Computed values

crystal & symmetry & case & theory & result \\
\hline
tetragonal EuPdCuP₂ & I4̄m2 & europium-151 Mössbauer spectra & r2SCAN & Eu isomer shift relative to EuF₃ -9.1 mm/s; Eu Mössbauer quadrupole coupling constant e²qQ -2.21 mm/s; principal component of the electric field gradient at the europium site -1.76 ×10²¹ V/m²; europium electric field gradient (EFG) asymmetry parameter 0.00 \\
EuAl2Ge2 & P-3m1 & 151Eu Mössbauer spectrum & r2SCAN & Eu isomer shift relative to EuF₃ -9.7 mm/s; Eu Mössbauer quadrupole coupling constant e²qQ -0.18 mm/s; principal component of the electric field gradient at the europium site -0.143 ×10²¹ V/m²; europium electric field gradient (EFG) asymmetry parameter 0.00 \\
tetragonal EuNi₂P₂ & I4/mmm & europium-151 Mössbauer spectra & r2SCAN & Eu isomer shift relative to EuF₃ -6.8 mm/s; Eu Mössbauer quadrupole coupling constant e²qQ -2.21 mm/s; principal component of the electric field gradient at the europium site -1.76 ×10²¹ V/m²; europium electric field gradient (EFG) asymmetry parameter 0.00 \\
orthorhombic EuPdIn₂ & Cmcm & europium-151 Mössbauer spectra & r2SCAN & Eu isomer shift relative to EuF₃ -8.7 mm/s; Eu Mössbauer quadrupole coupling constant e²qQ 11.90 mm/s; principal component of the electric field gradient at the europium site 9.47 ×10²¹ V/m²; europium electric field gradient (EFG) asymmetry parameter 0.40 \\
CsEuS2 & R-3m & 151Eu Mössbauer spectrum & r2SCAN+rVV10 & Eu isomer shift relative to EuF₃ -2.1 mm/s \\
SrEu2Al2Ge4 & C2/m & 151Eu Mössbauer spectrum & r2SCAN & Eu isomer shift relative to EuF₃ -9.7 mm/s; Eu Mössbauer quadrupole coupling constant e²qQ -7.02 mm/s; principal component of the electric field gradient at the europium site -5.59 ×10²¹ V/m²; europium electric field gradient (EFG) asymmetry parameter 0.58 \\
monoclinic Eu₂VO₄ & C2/m & europium-151 Mössbauer spectra & r2SCAN & Eu isomer shift relative to EuF₃ -8.7 mm/s \\
EuTh4As5 & C2/m & 151Eu Mössbauer spectrum & r2SCAN+rVV10 & Eu isomer shift relative to EuF₃ -8.8 mm/s; Eu Mössbauer quadrupole coupling constant e²qQ -0.60 mm/s; principal component of the electric field gradient at the europium site -0.48 ×10²¹ V/m²; europium electric field gradient (EFG) asymmetry parameter 0.07 \\
C28H18Eu2N4O16S2 & P-1 & 151Eu Mössbauer spectrum & r2SCAN+rVV10 & Eu isomer shift relative to EuF₃ -0.4 mm/s \\
tetragonal EuMg₂Si₂ & I4/mmm & europium-151 Mössbauer spectra & r2SCAN & Eu isomer shift relative to EuF₃ -9.9 mm/s; Eu Mössbauer quadrupole coupling constant e²qQ 5.42 mm/s; principal component of the electric field gradient at the europium site 4.31 ×10²¹ V/m²; europium electric field gradient (EFG) asymmetry parameter 0.00 \\
tetragonal Cs₃Eu₂Cl₇ & I4/mmm & europium-151 Mössbauer spectra & r2SCAN+rVV10 & Eu isomer shift relative to EuF₃ -13.0 mm/s; Eu Mössbauer quadrupole coupling constant e²qQ -2.29 mm/s; principal component of the electric field gradient at the europium site -1.82 ×10²¹ V/m²; europium electric field gradient (EFG) asymmetry parameter 0.00 \\
tetragonal EuOs₄B₄ & P4₂/n & europium-151 Mössbauer spectra & r2SCAN & Eu isomer shift relative to EuF₃ -6.5 mm/s; Eu Mössbauer quadrupole coupling constant e²qQ 16.84 mm/s; principal component of the electric field gradient at the europium site 13.4 ×10²¹ V/m²; europium electric field gradient (EFG) asymmetry parameter 0.00 \\
orthorhombic EuNpO₃ & Pnma & europium-151 Mössbauer spectra & r2SCAN & Eu isomer shift relative to EuF₃ -10.6 mm/s; Eu Mössbauer quadrupole coupling constant e²qQ -18.12 mm/s; principal component of the electric field gradient at the europium site -14.4 ×10²¹ V/m²; europium electric field gradient (EFG) asymmetry parameter 0.69 \\
EuMn2Sb2 & P-3m1 & 151Eu Mössbauer spectrum & r2SCAN+rVV10 & Eu isomer shift relative to EuF₃ -11.0 mm/s; Eu Mössbauer quadrupole coupling constant e²qQ -0.64 mm/s; principal component of the electric field gradient at the europium site -0.51 ×10²¹ V/m²; europium electric field gradient (EFG) asymmetry parameter 0.00 \\
Na3SrEu2Sb3 & Amm2 & 151Eu Mössbauer spectrum & r2SCAN+rVV10 & Eu isomer shift relative to EuF₃ -11.5 mm/s; Eu Mössbauer quadrupole coupling constant e²qQ 12.85 mm/s; principal component of the electric field gradient at the europium site 10.2 ×10²¹ V/m²; europium electric field gradient (EFG) asymmetry parameter 0.05 \\
hexagonal FrEuO₂ & P6₃/mmc & europium-151 Mössbauer spectra & r2SCAN & Eu isomer shift relative to EuF₃ 0.7 mm/s \\
rhombohedral Eu₆AsO₁₂ & R3̄ & europium-151 Mössbauer spectra & r2SCAN & Eu isomer shift relative to EuF₃ 2.3 mm/s \\